Crystal; Symmetry; Case; Functional; Remark; Result
LuBa2PO6; Fm-3m, No. 225; -; r2SCAN; -; volume per atom 12.6 Å³ per atom
silver monoxide (AgO); P4_2/mmc, No. 131; -; PBEsol; -; "DOS near EF (about ±0.2 eV) 0.440 states/eV per atom; avg. Fermi velocity vF 3.598 10⁵ m/s; intraband plasma frequency ωp (isotropic average) 3.403 eV; intraband plasma frequency ωp (E ∥ ab) 3.004 eV; unscreened plasma frequency along c 4.085 eV; direction-averaged ρλ 16.92 10⁻¹⁶ Ω m²"
Cd5HgS4Te2; R3, No. 146; -; HISS; -; lowest ω_opt(Γ) (< 0 if imaginary) 34.80 cm-1
vulcanite CuTe; Pmmn; +3% biaxial strain in the (001) plane; HSE12s+SOC; -; "DOS near EF (about ±0.2 eV) 0.328 states/eV per atom; avg. Fermi velocity vF 7.527 10⁵ m/s"
Ag3K3P2; R-3m, No. 166; -; r2SCAN; -; "length of lattice vector a 5.930 Å; c lattice constant 20.80 Å; mass per unit volume 3.955 g/cm^3; average distance from each atom to its closest neighbor 2.810 Å; average bond length from P to its 3 closest atoms 2.456 Å"
Sn2RbCsO3; C2, No. 5; -; r2SCAN; -; "mass per unit volume 4.810 g/cm^3; average distance from each atom to its closest neighbor 2.352 Å; length of lattice vector a 12.51 Å; unit cell dimension b 8.863 Å; c lattice constant 8.853 Å; lattice parameter β (conventional cell) 134.9 degrees"
Pt3Rh; Pm-3m, No. 221; -; r2SCAN; doubtful; mass per unit volume 19.18 g/cm^3
Mo2WTa; Cmmm, No. 65; -; r²SCAN+D3(BJ)-ATM; -; "DOS near EF (about ±0.2 eV) 0.398 states/eV per atom; avg. Fermi velocity vF 7.627 10⁵ m/s"